Computed values

Task: estimate the DFT (r2SCAN) result for Sc4Si3 [P21/c].
Answer: formation energy -0.8 eV/atom

Task: estimate the DFT (r2SCAN) result for IrHfPtO6 [Pmn2_1].
Answer: formation energy -1.8 eV/atom

Q: What does r2SCAN+U+rVV10 give for GeW2O7 [Pnma]?
A: The formation energy is -2.0 eV/atom.

Task: estimate the DFT (r2SCAN) result for AlCo4Mn2Si [P4/mmm].
Answer: formation energy -0.4 eV/atom

Task: estimate the DFT (r2SCAN) result for RuNpMgO6 [P-1].
Answer: formation energy -2.4 eV/atom

Q: What does DFT (r2SCAN) give for Cu4CaO3 [P-1]?
A: The formation energy is -1.1 eV/atom.

Q: What does DFT (r2SCAN) give for Co3Hf [R-3m]?
A: The formation energy is -0.2 eV/atom.

Task: estimate the DFT (r2SCAN) result for Al2CoMn [P4_2/mmc].
Answer: formation energy -0.4 eV/atom

Task: estimate the r2SCAN+U result for Ni2O5Se [I4_1/amd].
Answer: formation energy -1.0 eV/atom

Q: What does DFT (r2SCAN) give for CuTaLaSi [Amm2]?
A: The formation energy is -0.4 eV/atom.

Q: What does DFT (r2SCAN) give for ScSrO [P4/nmm]?
A: The formation energy is -1.9 eV/atom.

Q: What does DFT (r2SCAN) give for GaCuMn6N2 [Amm2]?
A: The formation energy is -0.3 eV/atom.